We ran rev-vdW-DF2 on an As substitutional on Se (As(Se)) in Nb3WSeTe7 [Cm, monoclinic] (1-in-4 replacement) (remark: doubtful: it includes the strain energy of another functional's geometry) and found that its substitution energy E_sub is 1.05 eV.
We ran PET-OMat-S (machine-learned potential) on an Al substitutional on In (Al(In)) in AuCu3-type UIn3 (1-in-24 replacement) and found that its substitution energy E_sub is 0.12 eV.
We ran HSE on Ca substituting for Sr in Sr2IrAuC [P4/mmm] (1 in 12) and found that its mean density of states in a window of roughly ±0.4 eV centred on EF is 0.289 states/eV per atom.
We ran HSE on Cu2AlBSe4 [I-4, tetragonal] and found that its computed VBM–CBM gap is 2.64 eV.
When neodymium rhodium silicide (NdRhSi3) [I4mm, tetragonal] is calculated with r²SCAN, the mean density of states in a window of roughly ±0.4 eV centred on EF is 0.557 states/eV per atom, the spin polarization P close to the Fermi level is 47.02 % and the maximum local spin moment is 2.804 μ_B.
We ran DFT-LDA on a neutral O vacancy (next to 1 Nb and 1 W) in NbWIrO9 [P3] (36-atom cell, from the pure elements) (remark: doubtful: it includes the strain energy of another functional's geometry) and found that its defect formation energy is 1.44 eV.
We ran TM on the (11-20) surface of InAlNSb [P3m1] (3.9 Å film) and found that its computed VBM–CBM gap is 1.62 eV.
When tantalum niobium carbide (Ta2NbC3) [P-3m1, trigonal] is calculated with HSE, the mean density of states in a window of roughly ±0.4 eV centred on EF is 0.252 states/eV per atom.
When Sc6SiSe5 [C2/m, monoclinic] is calculated with SevenNet-l3i5 (machine-learned potential), the wavenumber of the lowest-lying optical phonon at the Brillouin zone centre (negative if imaginary) is 84.94 cm^-1.
When lanthanum cobalt manganese oxide (La2CoMnO6) [R-3, rhombohedral] is calculated with GGA-PBEsol, the polycrystalline transverse sound velocity is 2.499 km s⁻¹ and the Debye temperature ΘD from the average sound velocity is 374.7 K.
We ran PBEsol+D3(BJ) on an ultrathin sheet of InGaSeTe (remark: doubtful) and found that its electron affinity χ is 4.71 eV.
We ran r²SCAN on the Sc-Ir-Cu compound Sc3Ir2Cu [P2/m, monoclinic] and found that its mean density of states in a window of roughly ±0.4 eV centred on EF is 0.490 states/eV per atom.